RbBeAs in P6_3/mmc; r2SCAN+rVV10; density-of-states mass of the electrons 0.923 mₑ; electron mass in the lightest direction 0.344 mₑ; electron mass in the heaviest direction 0.513 mₑ; electrons' distance to the next band at their edge 1.31 eV; density-of-states mass of the holes 1.559 mₑ; hole mass in the lightest direction 0.362 mₑ
RhI2Br in C2/m; r2SCAN+D4; density-of-states mass of the electrons 1.71 mₑ; electrons' least distance to the next band, among the states near their edge 0.18 eV; electron mass in the lightest direction 0.63 mₑ; electron mass in the heaviest direction 3.37 mₑ; electrons' distance to the next band at their edge 0.37 eV; density-of-states mass of the holes 4.46 mₑ